Within DFT (LDA), ferrite (Fe) is found to have a density of states within about 0.2 eV of the Fermi energy of 1.028 states/eV per atom, an average v<sub>F</sub> of 3.953 10⁵ m/s, a spin polarization ratio near the Fermi energy of 42.82 % and a largest local spin magnetic moment μ<sub>spin</sub> of 2.108 Bohr magnetons. In experiments on it, the ordered moment is 2.22 μB (bcc, for Fe, polarised neutron diffraction).

The (001) face of NiCu intermetallic (C2/m, no. 12) (16.8 Å film) was studied in AM05 (remark: doubtful), where its density of states within about 0.2 eV of the Fermi energy equals 1.163 states/eV per atom.

Y<sub>3</sub>Si<sub>2</sub>I(11-20) (P-3m1, no. 164) (6.2 Å film) was studied in DFT-PBE, where its density of states within about 0.2 eV of the Fermi energy equals 0.921 states/eV per atom.

Within optB88-vdW, WC-type MoP(11-20) (6.5 Å film) is found to have a density of states within about 0.2 eV of the Fermi energy of 0.785 states/eV per atom.

Within r2SCAN+D3(BJ), rock-salt LaS (Fm-3m, no. 225) is found to have a density of states within about 0.2 eV of the Fermi energy of 0.542 states/eV per atom and an average v<sub>F</sub> of 7.362 10⁵ m/s.

fluorite-type NiSi<sub>2</sub>(111) (15.6 Å film) was studied in DFT-r2SCAN, where its density of states within about 0.2 eV of the Fermi energy equals 0.306 states/eV per atom.

Within optB88-vdW, an atomically thin sheet of yttrium niobium selenide (YNbSe<sub>4</sub>) (P2/m, no. 10) (2 layers) (remark: doubtful) is found to have a density of states within about 0.2 eV of the Fermi energy of 0.166 states/eV per atom.

The (111) surface of Ag (Fm-3m) (7.2 Å film) was studied in SCC-DFTB (tight binding), where its density of states within about 0.2 eV of the Fermi energy equals 0.379 states/eV per atom.

The (10-10) face of RhCo intermetallic (P6<sub>3</sub>/mmc, no. 194) (6.8 Å film) was studied in DFT-PBEsol, where its density of states within about 0.2 eV of the Fermi energy equals 1.572 states/eV per atom, its spin polarization ratio near the Fermi energy equals -29.84 % and its largest local spin magnetic moment μ<sub>spin</sub> equals 1.907 Bohr magnetons.

CuInAl (Fmmm) was studied in DFT-PBE, where its density of states within about 0.2 eV of the Fermi energy equals 0.352 states/eV per atom.

Cu(110) (8.8 Å film) was studied in DFT-PBE, where its density of states within about 0.2 eV of the Fermi energy equals 0.284 states/eV per atom.

The (10-10) surface of BaTl2 (P63/mmc) (4.5 Å film) was studied in DFT-PBEsol, where its density of states within about 0.2 eV of the Fermi energy equals 1.325 states/eV per atom.

Within revPBE, the (0001) face of HfZr<sub>3</sub> intermetallic (P6<sub>3</sub>/mmc, no. 194) (10.2 Å film) is found to have a density of states within about 0.2 eV of the Fermi energy of 1.457 states/eV per atom.

Within DFT (LDA), the (100) face of Mo<sub>2</sub>Ga<sub>5</sub> intermetallic (P4/mbm, no. 127) (4.6 Å film) is found to have a density of states within about 0.2 eV of the Fermi energy of 0.467 states/eV per atom.

The (100) face of tungsten molybdenum silicide (WMoSi<sub>4</sub>) (C2/m, no. 12) (15.6 Å film) was studied in RPBE, where its density of states within about 0.2 eV of the Fermi energy equals 0.286 states/eV per atom.

LiAg<sub>2</sub> intermetallic (P2/m, no. 10) was studied in DFT-PBEsol, where its density of states within about 0.2 eV of the Fermi energy equals 0.275 states/eV per atom, its Hill shear modulus equals 25.85 GPa and its Young's modulus E in the Hill approximation equals 68.80 GPa.

Within PBE+D3(BJ), an atomically thin sheet of TiSSe (P3m1, no. 156) (3 layers) is found to have a density of states within about 0.2 eV of the Fermi energy of 0.242 states/eV per atom.

Within DFT-PBEsol, the (001) face of NiCu<sub>2</sub> intermetallic (I4/mmm, no. 139) (5.3 Å film) (remark: doubtful) is found to have a density of states within about 0.2 eV of the Fermi energy of 0.765 states/eV per atom.

The (010) face of nickel indium antimonide (Ni<sub>2</sub>InSb) (Pmn2<sub>1</sub>, no. 31) (6.1 Å film) was studied in DFT-PBEsol, where its density of states within about 0.2 eV of the Fermi energy equals 0.785 states/eV per atom.

The (100) surface of TiIrO4 (Cmmm) (9.6 Å film) was studied in DFT-r2SCAN, where its density of states within about 0.2 eV of the Fermi energy equals 0.529 states/eV per atom.

Within DFT-PBEsol, the (001) face of Fe<sub>2</sub>CoNi intermetallic (Cmcm, no. 63) (4.0 Å film) is found to have a density of states within about 0.2 eV of the Fermi energy of 0.822 states/eV per atom, a spin polarization ratio near the Fermi energy of -63.16 % and a largest local spin magnetic moment μ<sub>spin</sub> of 2.844 Bohr magnetons.

The (110) surface of PdSi (P4/nmm) (9.6 Å film) was studied in DFT-PBE (remark: doubtful), where its density of states within about 0.2 eV of the Fermi energy equals 0.235 states/eV per atom.

A sheet of TiMoS4 (Cm) (2 layers) was studied in PBE+D3(BJ), where its density of states within about 0.2 eV of the Fermi energy equals 0.542 states/eV per atom.

β-Nb<sub>2</sub>N (P-31m, no. 162) was studied in revPBE, where its density of states within about 0.2 eV of the Fermi energy equals 0.387 states/eV per atom.

Within DFT (LDA), half-Heusler MgCuSn is found to have a density of states within about 0.2 eV of the Fermi energy of 0.337 states/eV per atom and an average v<sub>F</sub> of 10.12 10⁵ m/s.

Within WC, the (100) surface of CaBe2Ge2 (P4/nmm) (7.9 Å film) (remark: doubtful) is found to have a density of states within about 0.2 eV of the Fermi energy of 0.270 states/eV per atom.

The (001) surface of NbPS (Immm) (12.0 Å film) was studied in DFT-r2SCAN, where its density of states within about 0.2 eV of the Fermi energy equals 0.291 states/eV per atom.

Within DFT-r2SCAN, tantalum tin telluride (TaSnTe<sub>4</sub>) (P2/m, no. 10) is found to have a density of states within about 0.2 eV of the Fermi energy of 0.452 states/eV per atom.

Within DFT-PBEsol, the (11-20) face of MgPb intermetallic (R-3m, no. 166) (3.6 Å film) is found to have a density of states within about 0.2 eV of the Fermi energy of 0.626 states/eV per atom.

The (100) surface of La2Ni2In (P4/mbm) (11.3 Å film) was studied in DFT-PBE, where its density of states within about 0.2 eV of the Fermi energy equals 0.783 states/eV per atom.

Within DFT (LDA), γ′-Cu<sub>3</sub>Al is found to have a density of states within about 0.2 eV of the Fermi energy of 0.312 states/eV per atom.

The (11-20) face of tungsten phosphide (WP) (P-6m2, no. 187) (11.3 Å film) was studied in DFT-PBEsol, where its density of states within about 0.2 eV of the Fermi energy equals 0.558 states/eV per atom.